HSE06 predicts that K5BaNbAs4 (Cc, #9) has a calculated band gap of 1.72 eV.
r2SCAN+rVV10 predicts that La2GaSb4 (P-4m2, #115) has a ρ_calc of 6.82 g/cm3, an energy above the convex hull of competing phases of 33 meV atom⁻¹, a cohesive energy Ec of 4.15 eV/atom and a total density of states (TDOS) at EF of 0.27 per eV per atom.